Rb3SbTe3 in R3m, rhombohedral by evGW0@PBEsol -> calculated energy band gap 2.2 eV
hexagonal cadmium(II) selenide, +1.5% strain along [11-20], no Poisson relaxation by r²SCAN (remark: doubtful) -> average high-frequency dielectric constant 6.432, directionally averaged long-wavelength refractive index 2.536; vs measured: unstrained CdSe (wurtzite, P63mc): electronic permittivity = 5.98 (directional average), refractive index = 2.55 (at 860 nm)
L21 SnRu2Zr, biaxially strained by +1% in the (001) plane by rev-vdW-DF2 -> density of states within about 0.2 eV of the Fermi energy 0.116 states/eV per atom, strain energy 3.770 meV per atom, ⟨σ∥⟩ (tension positive) 3.488 GPa
TlCsGeCl5Br in Imm2, orthorhombic by HSE06 -> calculated energy band gap 2.9 eV